Computed values

Compound, System, Functional, Remark, "Log10 of the reaction probability per collision from the gas (300 °C, if the layer doesn't block it)"
reaction MoO2(acac)2* → MoO2(acac)* + acac* on Mo(110) precovered with 9.1 NH per nm², "1.75 nm² cell, acac: acetylacetonate", harmonic transition-state theory on RPBE//rev-vdW-DF2, "the layer has a lower arrangement that the search missed; the barrier may be too high, as the path starts above the reactants' lowest state; the layer rearranges into a higher form than its reference, and a lower one may exist; any barrier to entering the layer is left out; only an estimate, as no saddle converged; may be too fast, as any rise to the separated fragments isn't counted", -20.3
CH3CH2I* → CH2CH2I* + H* on Ru(0001) precovered with 2.0 CH2CHCHCH2/nm², periodic surface cell of 1.02 square nanometres, harmonic transition-state theory on RPBE//rev-vdW-DF2, any barrier to entering the layer is left out; the saddle is mainly another motion than the bond's breaking; further bonds break past the saddle, -6.1
the reaction Rh(EtCp)(cod)* → Rh(cyclo[C(CHCH3)CHCHCHCH])(cod)* + H* on Rh(111) precovered with 5.7 NH per nm², "1.57 nm² cell, cod: 1,5-cyclooctadiene", harmonic transition-state theory on RPBE//rev-vdW-DF2, "any barrier to entering the layer is left out; may be too fast, as any rise to the separated fragments isn't counted", -27.6
reaction Ir(EtCp)(cod)* → Ir(cyclo[CCH2CH2CHCHCH2CH2CH])(EtCp)* + H* on Ir(211) precovered with 1.1 (EtCp) per nm², "1.82 nm² cell, cod: 1,5-cyclooctadiene", harmonic transition-state theory on optB88-vdW//rev-vdW-DF2, "the same calculation in rev-vdW-DF2 missed its lab check on clean surfaces' barriers; the barrier may be far too high, as the path may not begin at the reactant's lowest pose; the layer rearranges into a higher form than its reference, and a lower one may exist; the search may have missed a lower arrangement of the layer; any barrier to entering the layer is left out; may be too fast, as any rise to the separated fragments isn't counted", 0.0
the reaction HBr* → Br* + H* on Al-terminated Al3Ta(110) precovered with 7.2 Br per nm², 1.4 nm² cell, harmonic transition-state theory on optB88-vdW//rev-vdW-DF2, the same calculation in rev-vdW-DF2 missed its lab check on clean surfaces' barriers; the layer has a lower arrangement that the search missed; the surface itself rearranges; may include a further rebuilding of the surface; any barrier to entering the layer is left out; the saddle is mainly another motion than the bond's breaking, -3.1